DFT results

Calculations on the aqueous cleavage of the Si-Ge bond of SiH(GeH3)(OH)-GeH3 (a cluster model of SiGe) by acid hydrolysis with H3O⁺ (3 further explicit waters, etchant at 1 mol/L, direct path with no adduct) with r²SCAN-D4/SMD//B3LYP-D4 (remark: this method missed its lab check; in ωB97M-V/SMD it lies below a neighboring minimum, so is no barrier from that side; probably too high, as the hydronium must stay beside the bond) yield a relative Gibbs energy of TS2 (2 H transfers, 25 °C, separated reactants = 0) of 94.5 kJ/mol. Calculations on the aqueous-phase hydrolysis of the In-P linkage by water in the In(OH)$_{2}$(H$_{2}$O)-PH$_{2}$ cluster representing InP (2 further explicit waters, in pure water, hydrolysis) with ωB97M-V/C-PCM//B3LYP-D4 (remark: this method missed its lab check; includes the metal's uptake of water; the metal may hold too few waters) yield a G$_{rel}$(TS2) at 25 °C (In–P bond rupture, isolated reactants = 0) of 25.6 kJ/mol and a ΔG$_{PC}$ relative to isolated reactants (T = 25 °C) of 22.7 kJ/mol.